| formula | symmetry | system | method | remark | result |
|---|---|---|---|---|---|
| Li2 O4 Rb2 Si1 | P-1 | - | r2SCAN, at 300 K with vibrations | - | V(300 K) from r2SCAN with phonon contributions 14.57 A^3/atom |
| Tl2Ru2O7 | Fd-3m | - | r²SCAN | - | formation energy per atom -1.0 eV per atom |
| Cu1 Li5 O8 P2 | Pm | - | HSE | - | calculated min. direct gap 4.51 eV; ρ<sub>calc</sub> 3.01 g/cm³; energy relative to competing phases 19 meV atom⁻¹ |
| stannite CuZn<sub>2</sub>GaS<sub>4</sub> | - | - | r2SCAN+rVV10 | - | net magnetization 0.0 μB/atom |
| C2 Ti1 V1 | R-3m | - | r²SCAN | - | shear modulus μ 217 GPa; Young's modulus of elasticity 522 GPa |
| ZrGe2O6 | P-31m | - | r2SCAN+rVV10 | - | calculated E<sub>gap</sub> 4.2 eV |
| Rb1 S2 Sm1 | R-3m | - | r²SCAN | - | LTC in the direction of easiest heat flow at room temperature from the phonon Boltzmann equation at the r2SCAN level 4.26 W m⁻¹ K⁻¹ |
| Y5AuTe4 | I4/m | - | Boltzmann equation in r2SCAN+rVV10 | without scattering by electrons; metallic, and in good metals electrons carry most of the heat; the lattice part leaves out scattering by electrons, so may be too high | r2SCAN Boltzmann-transport lattice thermal conductivity anisotropy (highest/lowest direction) at room temperature 1.75; minimum principal component of κ<sub>ph</sub>(300 K) from the BTE at the r²SCAN level 7.84 W m⁻¹ K⁻¹; isotropically averaged lattice contribution to the thermal conductivity at room temperature (vdW-corrected r2SCAN) 9.81 W m⁻¹ K⁻¹ |
| germanium dioxide | Fdd2 | - | r²SCAN | - | net magnetization 0.0 μB/atom |
| As1 Sb1 Se3 | Pnma | - | r2SCAN+rVV10 | - | ρ<sub>calc</sub> 5.57 g/cm³; energy relative to competing phases 13 meV atom⁻¹; cohesive energy E<sub>c</sub> 2.98 eV per atom |
| O8 Sn1 Zr3 | P2 | - | r²SCAN | - | formation energy per atom -3.2 eV per atom |
| B1 Cu2 In1 Se4 | I-4 | - | Boltzmann equation in r2SCAN+rVV10 | - | off-diagonal fraction κ<sub>OD</sub>/κ<sub>L</sub> at room temperature (BTE, r2SCAN) 3.57 %; r2SCAN Boltzmann-transport lattice thermal conductivity anisotropy (highest/lowest direction) at room temperature 1.08; minimum principal component of κ<sub>ph</sub>(300 K) from the BTE at the r²SCAN level 3.46 W m⁻¹ K⁻¹; mean relative phonon linewidth at room temperature (BTE, r2SCAN) 2.59 %; r2SCAN BTE lattice thermal conductivity at room temperature, averaged over x, y and z 3.64 W m⁻¹ K⁻¹; average κ<sub>lat</sub> (r2SCAN+vdW, 300 K, grain size 20 nm) 1.159 W m⁻¹ K⁻¹ |
| Bi1 O19 Ta7 | P-6c2 | - | r2SCAN+rVV10 | - | formation energy per atom -3.0 eV per atom |
| Ga1 Mg2 | P-62c | - | r²SCAN | - | shear modulus μ 24 GPa; Young's modulus of elasticity 62 GPa |
| Na6WN4 | P42/nmc | - | BSE on r2SCAN | - | nitrogen K-edge XANES linear dichroic signal 1.10 Mb; BSE depth of the lowest-energy N K-edge XAS peak below the CBM -0.2 eV |
| Fe1 Sb1 Se1 | P2<sub>1</sub>/c | (11-1) surface plane, without spin polarization | r2SCAN+rVV10 | - | γ<sub>surf</sub> 1.4 J m⁻² |